Computed values

1. alpha-quartz SiO₂, Re on the Si site, charge +2, spin 1/2, about C2 symmetry, nucleus: Re with 4 O at 1.77 Å, part of the defect and with the most spin: PBEsol on HSE06 geometries Voronoi atomic spin population ρ 0.612 electrons
2. Ge, vanadium interstitial, at the measured lattice, charge +2, spin 3/2, about Td symmetry, nucleus: V with 10 Ge at 2.58 to 2.86 Å, part of the defect and with the most spin: DD-PBE0 on HSE06 geometries Voronoi atomic spin population ρ 2.449 electrons
3. alpha-Al₂O₃, C on the Al site paired with Mg on the Al site, charge +2, spin 1, about C1 symmetry, nucleus: Mg with 6 O at 1.94 to 2.25 Å, part of the defect, 1.97 Å from the atom with the most spin: hybrid DFT (HSE06) Voronoi atomic spin population ρ -0.002 electrons, site-projected net spin of s character (PAW sphere) -0.001 electrons, Np↑ − Np↓ in the atom's PAW sphere -0.001 electrons
4. A-La₂O₃, Al on the La site paired with the H interstitial, charge 0, spin 1/2, about C1 symmetry, nucleus: La with 7 O at 2.33 to 2.76 Å, 6.75 Å from the atom with the most spin: PBEsol on HSE06 geometries (remark: this charge is never the stable one; the cell is far too small for this state) Voronoi atomic spin population ρ 0.007 electrons
5. GaN, B on the Ga site paired with Mn on the Ga site, charge +2, spin 1, about Cs symmetry, nucleus: Mn with 4 N at 1.69 to 1.85 Å, part of the defect and with the most spin: DD-PBE0 on HSE06 geometries Voronoi atomic spin population ρ 2.027 electrons
6. ferroelectric orthorhombic HfO₂, F on the O site paired with Zr on the Hf site, charge 0, spin 1/2, on the O site with 3 Hf at a mean 2.10 Å, about C1 symmetry, nucleus: Hf with 7 O at 2.05 to 2.20 Å, 3.35 Å from the atom with the most spin: r2SCAN on HSE06 geometries (remark: the electron may be partly the host's own) Voronoi atomic spin population ρ 0.041 electrons
7. InP, Ge on the P site, charge 0, spin 1/2, about C1 symmetry, nucleus: P with 4 In at 2.56 to 2.59 Å, 4.11 Å from the atom with the most spin: hybrid DFT (HSE06) (remark: sensitive to the k-mesh) Voronoi atomic spin population ρ 0.071 electrons, site-projected net spin of s character (PAW sphere) 0.003 electrons, Np↑ − Np↓ in the atom's PAW sphere 0.041 electrons
8. zinc-blende SiGe, P on the Ge site paired with P on the Si site, an ordered alloy, charge +1, spin 1/2, about C3v symmetry, nucleus: Si with 4 Ge at 2.40 Å, 7.95 Å from the atom with the most spin, mean of 3 alike: r2SCAN on HSE06 geometries Voronoi atomic spin population ρ 0.016 electrons